DFT results

When the reaction Si2H6(g) → SiH3* + SiH3* (dissociative adsorption) at two bonded surface atoms (bare Si and bare Si) on otherwise H-terminated Si(110) (surface supercell of 1.25 nm²) is calculated with transition-state theory on HSE06-D3(BJ)//r2SCAN+rVV10 (remark: r2SCAN+rVV10 missed its lab check on barriers), the log10 of the reaction rate per free site in s⁻¹ from the gas at 1 Torr and 400 °C is 3.2, the log10 of the reaction rate per free site in s⁻¹ from the gas at 1 Torr and 600 °C is 3.0, the log10 of the reaction rate per free site in s⁻¹ from the gas at 1 Torr and 800 °C is 2.8, the log10 of the reaction rate per free site in s⁻¹ from the gas at 1 Torr and 1000 °C is 2.7, the log₁₀ of the first-order rate constant for reaction from the adsorbed state, in s⁻¹, at 400 °C is 9.8 and the log₁₀ of the first-order rate constant for reaction from the adsorbed state, in s⁻¹, at 600 °C is 10.4.
We ran transition-state theory on HSE06-D3(BJ)//r2SCAN+rVV10 with a ωB97M-V cluster correction on the etch step (*O)3Si(OH) + HF(g) → (*O)2SiF(OH) + *OH (HF breaking the Si-O back bond, with a neighbouring group of the surface as the proton's relay) on amorphous SiO2 with 1.4 free OH per nm² (at the Si that starts bonded to O at 1.62, O at 1.63, O at 1.65 and O at 1.66 Å, whose 1.63 Å bond breaks, 1.45 nm² cell) (remark: r2SCAN+rVV10 missed its lab check on barriers; one patch of a glass that a learned potential made; one site of one small amorphous model; other bonds change too; the surface is metastable, as it has a lower form) and found that its log10 of the reaction rate per free site in s⁻¹ from the gas phase at 1 Torr and 25 °C is -16.4, its log10 of the reaction rate per free site in s⁻¹ from the gas phase at 1 Torr and 250 °C is -8.5, its log10 of the reaction rate per free site in s⁻¹ from the gas phase at 1 Torr and 600 °C is -4.2, its base-10 logarithm of the first-order rate constant in s⁻¹ for reaction of the adsorbed reactant at 25 °C is -11.7, its base-10 logarithm of the first-order rate constant in s⁻¹ for reaction of the adsorbed reactant at 250 °C is -1.6 and its base-10 logarithm of the first-order rate constant in s⁻¹ for reaction of the adsorbed reactant at 600 °C is 3.7.
We ran transition-state theory on r2SCAN+rVV10 on the reaction Ge2H6(g) → GeH3* + GeH3* (dissociative adsorption; GeH3 goes to the Si atom and GeH3 to the Ge atom) at the two atoms of one dimer (bare Si and bare Ge) on Si(001)-(2×1):H surface, apart from the reacting sites (surface supercell of 2.36 nm²) (remark: this method missed its lab check on barriers; a lower path may exist) and found that its log10 of the reaction rate per free site in s⁻¹ from the gas at 1 Torr and 400 °C is 0.1, its log10 of the reaction rate per free site in s⁻¹ from the gas at 1 Torr and 600 °C is 0.5, its log10 of the reaction rate per free site in s⁻¹ from the gas at 1 Torr and 800 °C is 0.8, its log10 of the reaction rate per free site in s⁻¹ from the gas at 1 Torr and 1000 °C is 1.1, its log₁₀ of the first-order rate constant for reaction from the adsorbed state, in s⁻¹, at 400 °C is 7.4 and its log₁₀ of the first-order rate constant for reaction from the adsorbed state, in s⁻¹, at 600 °C is 8.6.
We ran transition-state theory on RPBE//r2SCAN+rVV10 on the reaction GeH4(g) → GeH3* + H* (dissociative adsorption) at the two atoms of one dimer (bare Ge and bare Ge) on clean Ge(001)-2×1 with −3.0% in-plane biaxial strain (surface supercell of 2.41 nm²) (remark: r2SCAN+rVV10 missed its lab check on barriers) and found that its log10 of the reaction rate per free site in s⁻¹ from the gas at 1 Torr and 300 °C is -4.5, its log10 of the reaction rate per free site in s⁻¹ from the gas at 1 Torr and 400 °C is -3.3 and its log10 of the reaction rate per free site in s⁻¹ from the gas at 1 Torr and 500 °C is -2.4.